First-principles data

At the DFT-PBEsol level, a neutral Si-on-N antisite in willemite-II Si3N4 in I-43d (28-atom cell) shows a total spin magnetic moment of the cell of 1 μB and a largest atomic spin magnetic moment of 0.231 μB.
According to DFT-PBEsol, neutral interstitial Cl in La2NCl3 in Ibam (24-atom host supercell) has a total spin magnetic moment of the cell of 0.999 μB and a largest atomic spin magnetic moment of 0.153 μB.
According to DFT-r2SCAN, a neutral N vacancy (next to 1 Si) in Sn3Si3N8 in P-6 (28-atom host supercell) (remark: doubtful: the moment doesn't fit the electron count, so bands are partly filled on this k-mesh) has a total spin magnetic moment of the cell of 0.628 μB and a largest atomic spin magnetic moment of 0.137 μB.
According to DFT-PBE, neutral interstitial Hf in BaHfO2S in P4mm (30-atom host supercell) (remark: doubtful) has a total spin magnetic moment of the cell of 0.251 μB and a largest atomic spin magnetic moment of 0.394 μB.
At the r2SCAN+D3(BJ)-ATM level, a neutral Zr vacancy in Sr2ZrTiO6 in I4/m (40-atom host supercell) shows a total spin magnetic moment of the cell of 4 μB and a largest atomic spin magnetic moment of 0.632 μB.
According to PBE+D3(BJ), a Cl substitutional on S in MoVS2Se2 in P-6m2 (substituted fraction x = 1/8) has a total spin magnetic moment of the cell of 0.002 μB and a largest atomic spin magnetic moment of 0.000 μB.
According to DFT-r2SCAN, a neutral Sc vacancy in ScAgO2 in P6_3/mmc (32-atom host supercell) has a total spin magnetic moment of the cell of 3 μB and a largest atomic spin magnetic moment of 0.358 μB.
According to DFT-PBE, a Ga substitutional on Si (site 5 of 5) in SnGeSi14 in P-42m (substituted fraction x = 1/28) (remark: doubtful) has a total spin magnetic moment of the cell of 0.250 μB and a largest atomic spin magnetic moment of 0.025 μB.